Calculations on Ga4AsP3 (space group P-43m) with GFN1-xTB (tight binding) yield an aggregate shear-wave velocity VS of 2.980 km/s and a θD^el of 348.0 K. With DFT (PBEsol), we obtain for rhombohedral ordered Al0.5In0.5GaO3 (space group R3, No. 146) an aggregate shear-wave velocity VS of 3.883 km/s and a θD^el of 597.9 K. Calculations on rhombohedral ordered Zn0.75Cd0.25Te0.25Se0.75 (space group R3m, No. 160) with PET-OMAD-S (machine-learned potential) yield an aggregate shear-wave velocity VS of 2.048 km/s and a θD^el of 233.0 K. Calculations on orthorhombic ordered Sn0.5Si0.25Ge0.25O2 (space group Immm, No. 71) with rigid-ion Morse (force field) yield an aggregate shear-wave velocity VS of 4.560 km/s and a θD^el of 694.0 K.